PET-OMat-S (machine-learned potential) predicts that neutral Fe on the Ge site in stannite-type Cu2FeGeS4 (32-atom supercell, referenced to the pure elements) (remark: not the ground state) has an E_form of 0.40 eV. PET-MAD-S 1.6 (machine-learned potential) predicts that a neutral Cu vacancy in IrCuAl4 [R-3m, no. 166] (24-atom supercell, referenced to the pure elements) has an E_form of 1.40 eV. GGA-PBE predicts that a neutral Se vacancy in AgSnSe2 [R-3m] (28-atom cell, from the pure elements) has an E_form of 1.47 eV. PBE+D3(BJ) predicts that a neutral Nb vacancy (next to 3 S and 3 Se) in ordered NbS1.5Se0.5 [P3m1, no. 156] (24-atom supercell, referenced to the pure elements) has an E_form of 4.51 eV.